Computed values

- clean tungsten (110) versus OH-terminated amorphous SiO2 (4.1 OH/nm²), initial uptake of MoOCl4 after the inhibitor acetylacetone (enol) (100 Pa; a full layer wherever it stays), precursor at 10 Pa: transition-state theory on r2SCAN+rVV10 (no better than guessing on published processes) (remark: this method missed its lab check on sticking probabilities; first steps on ideal surfaces, not a film's selectivity; one patch of a glass that a learned potential made; the limits are for a further step that takes 1 s or no time; the slab has a lower form; this approach missed its lab check on selectivity; uptake on W(110) is rough) lower limit of log10 r_uptake(W(110)) − log10 r_uptake(SiO2) at 250 °C -2.8, lower limit of log10 r_uptake(W(110)) − log10 r_uptake(SiO2) at 400 °C -5.4, lower limit of log10 r_uptake(W(110)) − log10 r_uptake(SiO2) at 550 °C -6.8, upper bound of log_10(r_W(110)/r_SiO2), r = uptake rate, at 250 °C 1.2, upper bound of log_10(r_W(110)/r_SiO2), r = uptake rate, at 400 °C 1.8, upper bound of log_10(r_W(110)/r_SiO2), r = uptake rate, at 550 °C 2.3